According to DFT (PBEsol), LaYAl₂S₆ (space group R32) (under biaxial strain of +2.4% in the (0001) plane) has a strain normal to the (0001) plane of -2.299 %.
According to DFT (PBE), an atomically thin sheet of Sr₂CuO₂I₂ (+0.5% in-plane biaxial strain) has a work function of 6.08 eV.
At the r2SCAN meta-GGA level, La2O3 (space group P6/mmm) (-1% biaxial strain in the (0001) plane) shows an energy relative to the unstrained cell of 2.822 meV/atom and a mean in-plane stress, positive in tension of -1.767 GPa.
According to PBE+D3(BJ), SnGe₃O₈ (space group Immm) (+0.8% [010] uniaxial strain) has a calculated smallest direct gap of 0.939 eV.
At the DFT (PBE) level, W₂SiGeO₈ (space group Pm) shows a mean distance from the W site to its 6 nearest neighbours of 2.036 Å.
At the DFT (PBE) level, Ba₂AgSb (space group Fm3̄m) (shear strain of +2.25% between the [110] and [001] directions) shows an energy relative to the unstrained cell of 0.917 meV/atom and a shear stress of 0.357 GPa.
At the DFT-LDA level, barium manganese arsenide (space group I4/mmm) (under biaxial strain of +3% in the (110) plane) shows a net moment of 0.00 μB/atom.
According to optB88-vdW, TiSiC₂ (space group P3m1) (under uniaxial strain of -2.4% in the [112̄0] direction, other dimensions fixed) has a calculated smallest direct gap of 0.808 eV.